Simulation summary

crystal & space group & case & theory & E_strain [meV/atom] & half-trace of the in-plane stress tensor (compression negative) [GPa] \\
\hline
tetragonal CsO2 & I4/mmm, No. 139 & +2.4% biaxial strain in the (001) plane, other dimensions held & PET-OMat-S (machine-learned potential) & 4.158 & 0.992 \\